DFT results

clean monoclinic ZrO2(-111), ordered monolayer of the phosphonic acid C12H11O3P (R-PO(OH)2 → RPO3H* + H*, R = biphenyl-4-yl, H* on a surface anion), 4.51 molecules per nm², 2 per cell
functional: rev-vdW-DF2
remark: this kind of calculation missed its lab check; a proton has passed between the heads, so the equation gives their average form
d_SAM (top uncoated-surface atom to top adsorbate atom, excl. H): 10.1 Å

clean wurtzite ZnO(10-10) slab, ordered monolayer of the sulfonic acid C4H10O3S (R-SO3H → RSO3* + H*, R = butyl, H* on a surface anion), 2.39 molecules per nm², 2 per cell
functional: rev-vdW-DF2
remark: this kind of calculation missed its lab check
d_SAM (top uncoated-surface atom to top adsorbate atom, excl. H): 4.6 Å

(0001) plane of low quartz (α-SiO2) with a silanol number of 9.7 OH/nm² (all geminal), ordered monolayer of the aminosilane C11H19NSi (O-H* + R-SiMe2(NMe2) → O-SiMe2R* + HNMe2, R = benzyl), 1.95 molecules per nm², 2 per cell
functional: rev-vdW-DF2
remark: this kind of calculation missed its lab check
d_SAM (top uncoated-surface atom to top adsorbate atom, excl. H): 5.8 Å

pristine (110) face of NiAl, ordered monolayer of the carboxylic acid C11H5F17O2 (R-COOH → RCOO* + ½ H2, R = 1H,1H,2H,2H-perfluorodecyl), 2.89 molecules per nm², 1 per cell
functional: rev-vdW-DF2
remark: this kind of calculation missed its lab check
d_SAM (top uncoated-surface atom to top adsorbate atom, excl. H): 12.7 Å

clean Al(111), ordered monolayer of the carboxylic acid C13H10O2 (R-COOH → RCOO* + ½ H2, R = biphenyl-4-yl), 4.84 molecules per nm², 2 per cell
functional: rev-vdW-DF2
remark: this kind of calculation missed its lab check
d_SAM (top uncoated-surface atom to top adsorbate atom, excl. H): 11.1 Å

pristine (100) face of TiN, ordered monolayer of the carboxylic acid C13H23F3O2 (R-COOH → RCOO* + ½ H2, R = 12,12,12-trifluorododecyl), 4.48 molecules per nm², 2 per cell
functional: rev-vdW-DF2
remark: this kind of calculation missed its lab check
d_SAM (top uncoated-surface atom to top adsorbate atom, excl. H): 16.0 Å

clean Ni(111), ordered monolayer of the alkyne C8H6 (R-C≡CH → RCC* + ½ H2, R = phenyl), 3.85 molecules per nm², 2 per cell
functional: rev-vdW-DF2
remark: this kind of calculation missed its lab check
d_SAM (top uncoated-surface atom to top adsorbate atom, excl. H): 5.5 Å

clean Ir(111), ordered monolayer of the alcohol C8H18O (R-OH → RO* + ½ H2, R = octyl), 4.49 molecules per nm², 2 per cell
functional: rev-vdW-DF2
remark: this kind of calculation missed its lab check
d_SAM (top uncoated-surface atom to top adsorbate atom, excl. H): 9.8 Å

clean Re(0001), ordered monolayer of the thiol C12H26S (R-SH → RS* + ½ H2, R = dodecyl), 4.36 molecules per nm², 2 per cell
functional: rev-vdW-DF2
remark: this kind of calculation missed its lab check
d_SAM (top uncoated-surface atom to top adsorbate atom, excl. H): 13.8 Å

pristine (110) face of RuAl, ordered monolayer of the phosphonic acid C11H26NO3P (R-PO(OH)2 → RPO3H* + ½ H2, R = 11-aminoundecyl), 3.99 molecules per nm², 1 per cell
functional: rev-vdW-DF2
remark: this kind of calculation missed its lab check; r2SCAN+rVV10's magnetism here may be an artefact
d_SAM (top uncoated-surface atom to top adsorbate atom, excl. H): 13.5 Å

clean monoclinic HfO2(001), ordered monolayer of the carboxylic acid C7H5F9O2 (R-COOH → RCOO* + H*, R = 1H,1H,2H,2H-perfluorohexyl, H* on a surface anion), 3.79 molecules per nm², 1 per cell
functional: rev-vdW-DF2
remark: this kind of calculation missed its lab check; includes a rearrangement of the surface
d_SAM (top uncoated-surface atom to top adsorbate atom, excl. H): 9.3 Å

clean Co(0001), ordered monolayer of the carboxylic acid C13H23F3O2 (R-COOH → RCOO* + ½ H2, R = 12,12,12-trifluorododecyl), 4.76 molecules per nm², 1 per cell
functional: rev-vdW-DF2
remark: this kind of calculation missed its lab check
d_SAM (top uncoated-surface atom to top adsorbate atom, excl. H): 16.7 Å

clean Nb(110), ordered monolayer of the phosphonic acid C12H27O3P (R-PO(OH)2 → RPO3H* + ½ H2, R = dodecyl), 5.21 molecules per nm², 2 per cell
functional: rev-vdW-DF2
remark: this kind of calculation missed its lab check
d_SAM (top uncoated-surface atom to top adsorbate atom, excl. H): 17.1 Å

bare tetragonal SrTiO3(001), TiO2-ended, ordered monolayer of the carboxylic acid C7H6O2 (R-COOH → RCOO* + H*, R = phenyl, H* on a surface anion), 3.3 molecules per nm², 1 per cell
functional: rev-vdW-DF2
remark: this kind of calculation missed its lab check
d_SAM (top uncoated-surface atom to top adsorbate atom, excl. H): 5.7 Å

clean Pt(111), ordered monolayer of the alcohol C10H5F17O (R-OH → RO* + ½ H2, R = 1H,1H,2H,2H-perfluorodecyl), 3 molecules per nm², 1 per cell
functional: rev-vdW-DF2
remark: this kind of calculation missed its lab check
d_SAM (top uncoated-surface atom to top adsorbate atom, excl. H): 12.1 Å

pristine (10-10) face of GaN, ordered monolayer of the carboxylic acid C7H6O2 (R-COOH → RCOO* + H*, R = phenyl, H* on a surface anion), 4.06 molecules per nm², 2 per cell
functional: rev-vdW-DF2
remark: this kind of calculation missed its lab check
d_SAM (top uncoated-surface atom to top adsorbate atom, excl. H): 6.0 Å

bare hex-La2O3(0001), ordered monolayer of the sulfonic acid C10H5F17O3S (R-SO3H → RSO3* + H*, R = 1H,1H,2H,2H-perfluorodecyl, H* on a surface anion), 2.99 molecules per nm², 2 per cell
functional: rev-vdW-DF2
remark: this kind of calculation missed its lab check; includes a rearrangement of the surface
d_SAM (top uncoated-surface atom to top adsorbate atom, excl. H): 13.2 Å

4H-SiC(0001), with one OH on each top Si atom, ordered monolayer of the aminosilane C12H29NSi (O-H* + R-SiMe2(NMe2) → O-SiMe2R* + HNMe2, R = octyl), 2.44 molecules per nm², 1 per cell
functional: rev-vdW-DF2
remark: this kind of calculation missed its lab check; on the hexagonally stacked one of this polytype's two terraces
d_SAM (top uncoated-surface atom to top adsorbate atom, excl. H): 8.2 Å

clean Ta(110), ordered monolayer of the sulfonic acid C12H26O3S (R-SO3H → RSO3* + ½ H2, R = dodecyl), 5.21 molecules per nm², 2 per cell
functional: rev-vdW-DF2
remark: this kind of calculation missed its lab check
d_SAM (top uncoated-surface atom to top adsorbate atom, excl. H): 17.0 Å

pristine (10-10) face of AlN, ordered monolayer of the thiol C12H10S (R-SH → RS* + H*, R = biphenyl-4-yl, H* on a surface anion), 3.24 molecules per nm², 1 per cell
functional: rev-vdW-DF2
remark: this kind of calculation missed its lab check
d_SAM (top uncoated-surface atom to top adsorbate atom, excl. H): 7.9 Å

adsorbate-free rutile-type TiO2(110), ordered monolayer of the thiol C6H5F9S (R-SH → RS* + H*, R = 1H,1H,2H,2H-perfluorohexyl, H* on a surface anion), 3.49 molecules per nm², 2 per cell
functional: rev-vdW-DF2
remark: this kind of calculation missed its lab check; sensitive to the slab's thickness; protons moved, so the layer isn't quite the equation's product
d_SAM (top uncoated-surface atom to top adsorbate atom, excl. H): 8.7 Å

adsorbate-free rutile-type SnO2(110), ordered monolayer of the phosphonic acid C12H24F3O3P (R-PO(OH)2 → RPO3H* + H*, R = 12,12,12-trifluorododecyl, H* on a surface anion), 3.11 molecules per nm², 2 per cell
functional: rev-vdW-DF2
remark: this kind of calculation missed its lab check; sensitive to the slab's thickness; a proton has passed between the heads, so the equation gives their average form
d_SAM (top uncoated-surface atom to top adsorbate atom, excl. H): 11.6 Å

pristine (100) face of MgO, ordered monolayer of the phosphonic acid C6H7O3P (R-PO(OH)2 → RPO3H* + H*, R = phenyl, H* on a surface anion), 4.55 molecules per nm², 2 per cell
functional: rev-vdW-DF2
remark: this kind of calculation missed its lab check; protons moved, so the layer isn't quite the equation's product; the molecules pull a cation off the surface, and may etch it
d_SAM (top uncoated-surface atom to top adsorbate atom, excl. H): 7.2 Å

bare Cu(110), ordered monolayer of the phosphonic acid C12H27O3P (R-PO(OH)2 → RPO3H* + ½ H2, R = dodecyl), 3.19 molecules per nm², 2 per cell
functional: rev-vdW-DF2
remark: this kind of calculation missed its lab check
d_SAM (top uncoated-surface atom to top adsorbate atom, excl. H): 12.1 Å

clean β-Ga2O3(010), ordered monolayer of the phosphonic acid C8H19O3P (R-PO(OH)2 → RPO3H* + H*, R = octyl, H* on a surface anion), 1.46 molecules per nm², 1 per cell
functional: rev-vdW-DF2
remark: this kind of calculation missed its lab check; protons moved, so the layer isn't quite the equation's product
d_SAM (top uncoated-surface atom to top adsorbate atom, excl. H): 3.9 Å

clean Rh(111), ordered monolayer of the amine C6H7N (R-NH2 → RNH2*, R = phenyl), 4.6 molecules per nm², 2 per cell
functional: rev-vdW-DF2
remark: this kind of calculation missed its lab check; not every molecule is bonded to the surface
d_SAM (top uncoated-surface atom to top adsorbate atom, excl. H): 5.9 Å

bare (1-102)-oriented α-Al2O3 substrate, ordered monolayer of the amine C6H7N (R-NH2 → RNH2*, R = phenyl), 2.74 molecules per nm², 2 per cell
functional: rev-vdW-DF2
remark: this kind of calculation missed its lab check
d_SAM (top uncoated-surface atom to top adsorbate atom, excl. H): 4.4 Å

pristine (110) face of RuO2, ordered monolayer of the alcohol C8H18O (R-OH → RO* + H*, R = octyl, H* on a surface anion), 2.55 molecules per nm², 1 per cell
functional: rev-vdW-DF2
remark: this kind of calculation missed its lab check; r2SCAN+rVV10's magnetism here may be an artefact; without spin, though the layer may be magnetic
d_SAM (top uncoated-surface atom to top adsorbate atom, excl. H): 5.4 Å

adsorbate-free rutile-type GeO2(110), ordered monolayer of the thiol C18H38S (R-SH → RS* + H*, R = octadecyl, H* on a surface anion), 2.8 molecules per nm², 1 per cell
functional: rev-vdW-DF2
remark: this kind of calculation missed its lab check; sensitive to the slab's thickness
d_SAM (top uncoated-surface atom to top adsorbate atom, excl. H): 12.1 Å